When YRh<sub>2</sub>Pt in C2/m is calculated with r2SCAN+SOC, the density of states within about 0.4 eV of the Fermi level is 0.656 states/eV per atom. We ran r2SCAN+D3(BJ)-ATM on a neutral oxygen monovacancy (next to 3 Ti) in TiNbO<sub>4</sub> in Pmma (24-atom cell) and found that its density of states within about 0.4 eV of the Fermi level is 0.321 states/eV per atom, its spin polarisation near the Fermi level is 69.99 %, its net spin moment of the cell is 3.972 μB and its largest spin moment on one atom is 0.434 μB. When a neutral gallium antisite on the tin site in La<sub>5</sub>Ga<sub>2</sub>Sn in I4/mcm (32-atom cell) is calculated with PBEsol, the density of states within about 0.4 eV of the Fermi level is 1.174 states/eV per atom. We ran LDA on Al5N4P in I-4m2 and found that its density of states within about 0.4 eV of the Fermi level is 0.066 states/eV per atom. We ran BEEF-vdW on a zirconium-on-lanthanum substitution in LaRuAsO in P4/nmm (12.5% Zr) and found that its density of states within about 0.4 eV of the Fermi level is 0.273 states/eV per atom. We ran r2SCAN on Ni substituting for Au in CaMg2Au2 in P2/m (1 in 12) and found that its density of states within about 0.4 eV of the Fermi level is 0.442 states/eV per atom. We ran vdW-DF2 on a neutral Pt vacancy (site 4 of 5) in Pt12Pd3Ga in P4/mmm (32-atom cell) and found that its density of states within about 0.4 eV of the Fermi level is 1.206 states/eV per atom. We ran r2SCAN on Bi substituting for Sb (9-fold site) in Ti2SiSb3 in P-4m2 (1 in 12) and found that its density of states within about 0.4 eV of the Fermi level is 0.383 states/eV per atom.